Calculated properties

NiPtSi2 in Pmn2_1, no. 31
functional: PBEsol
density of states within about 0.2 eV of the Fermi energy: 0.281 states/eV per atom

NbLi2SbSe6 in R-3, no. 148
functional: PBE
density of states within about 0.2 eV of the Fermi energy: 0.609 states/eV per atom
single-crystal elastic constant C11: 46.09 GPa
single-crystal elastic constant C12: 15.85 GPa
single-crystal elastic constant C13: 21.99 GPa
single-crystal elastic constant C33: 35.98 GPa
single-crystal elastic constant C44: -24.27 GPa

Ga4N3As in P3m1, +3% uniaxial strain along [1-100], other dimensions held
functional: optB88-vdW
density of states within about 0.2 eV of the Fermi energy: 0.101 states/eV per atom

AgCo in P4mm, no. 99
functional: PBEsol
density of states within about 0.2 eV of the Fermi energy: 0.994 states/eV per atom
spin polarization near the Fermi level: -67.92 %
largest local magnetic moment (spin contribution): 1.719 μ_B

TaZrPb2O6 in P4/mmm, no. 123
functional: PBEsol
density of states within about 0.2 eV of the Fermi energy: 0.436 states/eV per atom

NiCuAl3 in P-3m1, on the lattice of PtCuAl3
functional: PBEsol
density of states within about 0.2 eV of the Fermi energy: 0.204 states/eV per atom

Y2Hf3C4P in R3m
functional: PBEsol
density of states within about 0.2 eV of the Fermi energy: 0.277 states/eV per atom

La2Sb in I4/mmm, +1.6% biaxial strain in the (001) plane
functional: PBEsol
density of states within about 0.2 eV of the Fermi energy: 1.373 states/eV per atom
strain energy: 4.754 meV per atom
average in-plane stress (tensile positive): 1.542 GPa

SnSiGe2 in P3m1, no. 156
functional: rev-vdW-DF2
density of states within about 0.2 eV of the Fermi energy: 0.059 states/eV per atom

MoReS4 in P-6m2
functional: LAK
density of states within about 0.2 eV of the Fermi energy: 0.551 states/eV per atom

Co2GdGe2 in I4/mmm, no. 139
functional: r2SCAN
density of states within about 0.2 eV of the Fermi energy: 0.544 states/eV per atom
largest local magnetic moment (spin contribution): 6.822 μ_B

carborundum in P6_3/mmc, no. 194
functional: r²SCAN+rVV10
density of states within about 0.2 eV of the Fermi energy: 0.084 states/eV per atom

HfTiC2 in P3m1, no. 156
functional: r²SCAN+rVV10
density of states within about 0.2 eV of the Fermi energy: 0.086 states/eV per atom

WTiN2 in P4/mmm, no. 123
functional: r2SCAN
density of states within about 0.2 eV of the Fermi energy: 0.490 states/eV per atom
average electron speed at the Fermi level: 6.524 10⁵ m/s

L12 Pt3Sc in Pm-3m, no. 221
functional: LDA
density of states within about 0.2 eV of the Fermi energy: 0.662 states/eV per atom
average electron speed at the Fermi level: 3.997 10⁵ m/s

Li3La in P4/mmm
functional: WC
density of states within about 0.2 eV of the Fermi energy: 1.638 states/eV per atom
average electron speed at the Fermi level: 1.694 10⁵ m/s

lanthanum iron oxide in R-3c, no. 167, ferromagnetic order
functional: MS2
density of states within about 0.2 eV of the Fermi energy: 0.702 states/eV per atom
spin polarization near the Fermi level: -100 %
largest local magnetic moment (spin contribution): 0.871 μ_B
observed: LaFeO3 (Pnma): ordered moment = 4.6 μB (for Fe)

GeVN2 in R-3m
functional: PBEsol
density of states within about 0.2 eV of the Fermi energy: 0.456 states/eV per atom
average electron speed at the Fermi level: 2.803 10⁵ m/s
spin polarization near the Fermi level: 22.96 %
largest local magnetic moment (spin contribution): 0.785 μ_B

Nb3TaCN3 in Pmm2, no. 25, ε = +1% along [001], all other strain components zero
functional: PBEsol
density of states within about 0.2 eV of the Fermi energy: 0.379 states/eV per atom
strain energy: 1.823 meV per atom
tension-positive uniaxial stress: 5.479 GPa

SnMoS2Se2 in P3m1, no. 156
functional: rev-vdW-DF2
density of states within about 0.2 eV of the Fermi energy: 0.275 states/eV per atom

NiRu2 in P-3m1, no. 164
functional: vdW-DF-cx
density of states within about 0.2 eV of the Fermi energy: 1.432 states/eV per atom
average electron speed at the Fermi level: 3.590 10⁵ m/s

Nb2SSe3 in P3m1, no. 156
functional: GFN1-xTB (tight binding)
density of states within about 0.2 eV of the Fermi energy: 1.509 states/eV per atom

Ga2NAs in P3m1, no. 156, ε_[11-20] = +2%, uniaxial
functional: PBE
density of states within about 0.2 eV of the Fermi energy: 0.138 states/eV per atom
strain energy: 2.300 meV per atom
tension-positive uniaxial stress: 1.999 GPa

Sn9C in Cm, no. 8
functional: WC
density of states within about 0.2 eV of the Fermi energy: 0.146 states/eV per atom